Computed values

| Compound | Space group | Case | Method | Theoretical E_gap [eV] |
|---|---|---|---|---|
| TaHfScO6 | P42nm, #102 | [100] axis strained by +4.5%, remaining dimensions unchanged | evGW0@r2SCAN | 5.29 |